| crystal | space group | system | functional | remark | result |
|---|---|---|---|---|---|
| orthorhombic NbMo | Imma, no. 74 | - | PBEsol | - | DOS near E_F (about ±0.2 eV) 0.616 states/eV per atom; average electron speed at the Fermi level 6.683 10⁵ m/s |
| NbP | Pnma | on the lattice of WP | LDA | - | DOS near E_F (about ±0.2 eV) 0.330 states/eV per atom |
| trigonal Ni2In3 | P-3m1, no. 164 | +1.5% equibiaxial strain in (11-20), other strain components zero | PBEsol | - | DOS near E_F (about ±0.2 eV) 0.336 states/eV per atom; half-trace of the in-plane stress tensor (compression negative) 3.630 GPa |
| tetragonal HoOs2Sn2 | I4/mmm, no. 139 | - | PBE+U | - | DOS near E_F (about ±0.2 eV) 0.771 states/eV per atom; spin polarization near the Fermi level -2.36 %; largest on-site spin moment 3.991 μB |
| tetragonal HfGeN2 | P4/nmm, no. 129 | - | TPSS | - | DOS near E_F (about ±0.2 eV) 0.177 states/eV per atom |
| orthorhombic CrWN2 | Imm2, no. 44 | - | PBE | - | DOS near E_F (about ±0.2 eV) 0.561 states/eV per atom; average electron speed at the Fermi level 2.568 10⁵ m/s; spin polarization near the Fermi level 44.16 %; largest on-site spin moment 1.430 μB |
| anti-NiAs-type rhodium monoboride | - | - | PBEsol | - | DOS near E_F (about ±0.2 eV) 0.127 states/eV per atom |
| monoclinic RuRh | C2/m, no. 12 | - | WC | - | DOS near E_F (about ±0.2 eV) 1.175 states/eV per atom; average electron speed at the Fermi level 4.992 10⁵ m/s |
| rhombohedral MgSiPAs | R3m, no. 160 | (0001)-plane biaxial strain: +3% | LAK | - | DOS near E_F (about ±0.2 eV) 0.145 states/eV per atom; half-trace of the in-plane stress tensor (compression negative) 3.450 GPa |
| beta-AuSe | C2/m | started as C2/m (form 1) | LDA | - | DOS near E_F (about ±0.2 eV) 0.190 states/eV per atom |
| monoclinic Ag3In3Bi2 | Pm, no. 6 | at 3 GPa | LDA | - | DOS near E_F (about ±0.2 eV) 0.385 states/eV per atom |
| cubic In3Bi | Fm-3m, no. 225 | keeping the Li3Bi lattice | RPBE | doubtful | DOS near E_F (about ±0.2 eV) 0.533 states/eV per atom; average electron speed at the Fermi level 10.88 10⁵ m/s |
| trigonal GeNb3C3Sn | P3m1, no. 156 | - | optB86b-vdW | - | DOS near E_F (about ±0.2 eV) 0.482 states/eV per atom |
| hexagonal SiC (carborundum) | P6_3/mmc, no. 194 | - | r2SCAN | - | DOS near E_F (about ±0.2 eV) 0.078 states/eV per atom |
| rhombohedral W4Cr | R-3m, no. 166 | (11-20)-plane biaxial strain: -3% | PBE | - | DOS near E_F (about ±0.2 eV) 0.549 states/eV per atom; energy relative to the unstrained structure 48.55 meV/atom; half-trace of the in-plane stress tensor (compression negative) -17.62 GPa |
| WReS4 | - | sheet, +2% uniaxial strain in its plane, at right angles to a shortest lattice vector, other dimensions held | PBE | - | DOS near E_F (about ±0.2 eV) 0.444 states/eV per atom |
| orthorhombic FeCoPd | Pmm2, no. 25 | - | PBEsol | - | DOS near E_F (about ±0.2 eV) 0.684 states/eV per atom; spin polarization near the Fermi level -59.58 %; largest on-site spin moment 2.934 μB |
| tetragonal WTiGe2Si2 | P4mm, no. 99 | - | PBEsol | - | DOS near E_F (about ±0.2 eV) 0.336 states/eV per atom |
| trigonal CuZnO2 | P3m1, no. 156 | - | SCAN | - | DOS near E_F (about ±0.2 eV) 0.670 states/eV per atom; average electron speed at the Fermi level 2.144 10⁵ m/s |
| monoclinic NbMo2Si6 | C2/m, no. 12 | - | PBE | - | DOS near E_F (about ±0.2 eV) 0.272 states/eV per atom |
| monoclinic ordered WSi0.5Ge0.5 | C2/m, no. 12 | - | r2SCAN | - | DOS near E_F (about ±0.2 eV) 0.621 states/eV per atom; average electron speed at the Fermi level 6.887 10⁵ m/s |
| Zr2NTe | P4/mmm | - | MS2 | - | DOS near E_F (about ±0.2 eV) 0.749 states/eV per atom; average electron speed at the Fermi level 5.795 10⁵ m/s |
| orthorhombic Nb3Mo3PtAl | Pmm2, no. 25 | - | PBEsol | - | DOS near E_F (about ±0.2 eV) 1.109 states/eV per atom |
| trigonal GaB3As2Sb2 | P3m1, no. 156 | at 12 GPa | PBE+D3(BJ) | - | DOS near E_F (about ±0.2 eV) 0.084 states/eV per atom |
| hexagonal NbN (niobium(III) nitride) | P6_3mc, no. 186 | - | PBE | - | DOS near E_F (about ±0.2 eV) 0.298 states/eV per atom; average electron speed at the Fermi level 3.185 10⁵ m/s; energy relative to the rock-salt phase 207.8 meV/atom |
| AgTe | F-43m | - | PBE | - | DOS near E_F (about ±0.2 eV) 0.895 states/eV per atom; average electron speed at the Fermi level 5.431 10⁵ m/s; structural energy difference relative to the Pnma form 109.9 meV/atom |
| cubic Co4OsN4 | P-43m, no. 215 | keeping the Mg4OsN4 lattice | PBE | doubtful | DOS near E_F (about ±0.2 eV) 0.697 states/eV per atom |
| trigonal PdTe2 (palladium ditelluride) | P-3m1, no. 164 | - | PBE | - | DOS near E_F (about ±0.2 eV) 0.487 states/eV per atom; average electron speed at the Fermi level 6.382 10⁵ m/s |
| TaNbC | P3m1 | -1.5% biaxial strain in the (0001) plane | r2SCAN | - | DOS near E_F (about ±0.2 eV) 0.242 states/eV per atom |
| TiNiSi2 | P4/mmm | - | PBE | - | DOS near E_F (about ±0.2 eV) 0.484 states/eV per atom; average electron speed at the Fermi level 4.236 10⁵ m/s |
| hexagonal Pt2Si (diplatinum silicide) | P6_3/mmc, no. 194 | at 6 GPa | r2SCAN | - | DOS near E_F (about ±0.2 eV) 0.366 states/eV per atom |
| rhombohedral TiWCN | R3m, no. 160 | - | WC | - | DOS near E_F (about ±0.2 eV) 0.331 states/eV per atom; average electron speed at the Fermi level 6.300 10⁵ m/s |